Calculated properties

With PET-OMat-S (machine-learned potential), we obtain for Cu<sub>3</sub>LiNi<sub>8</sub> (#164) a formation energy of 0.00 eV per atom.

Calculations on I<sub>2</sub>Pb<sub>2</sub>S<sub>2</sub>Sn (#12) with PET-MAD-S 1.6 (machine-learned potential) yield a formation energy of -0.71 eV per atom.

Calculations on In<sub>2</sub>S (#63) with DFT (PBEsol) yield a formation energy of -0.32 eV per atom.

With hybrid DFT (HSE06), we obtain for As<sub>2</sub>Ga<sub>5</sub>PSb<sub>2</sub> (#160) (remark: doubtful: it includes the strain energy of another functional's geometry) a formation energy of -0.33 eV per atom.

Calculations on Al<sub>2</sub>MgO<sub>6</sub>Sn (#146) with DFT (r2SCAN) yield a formation energy of -2.77 eV per atom.

With DFT (r2SCAN), we obtain for AgAsPt (#216) a formation energy of 0.02 eV per atom.

Calculations on Br<sub>3</sub>INV (#2) with mBEEF (remark: doubtful: it includes the strain energy of another functional's geometry) yield a formation energy of -0.55 eV per atom.

With DFT (PBEsol), we obtain for C<sub>3</sub>CdLi<sub>2</sub>Ti<sub>6</sub> (#8) a formation energy of -0.49 eV per atom.

Calculations on Bi<sub>3</sub>I<sub>4</sub>SbTe<sub>4</sub> (#156) with DFT (LDA) yield a formation energy of -0.50 eV per atom.

With optB88-vdW, we obtain for Cu<sub>2</sub>Ir<sub>3</sub>La (#191) (remark: doubtful: it includes the strain energy of another functional's geometry) a formation energy of -0.34 eV per atom.

With DFT (r2SCAN), we obtain for In2Ga3P4Sb (R3m) a formation energy of -0.35 eV per atom.

With MS0, we obtain for F<sub>6</sub>K<sub>2</sub>MgZn (#225) (remark: doubtful: it includes the strain energy of another functional's geometry) a formation energy of -2.98 eV per atom.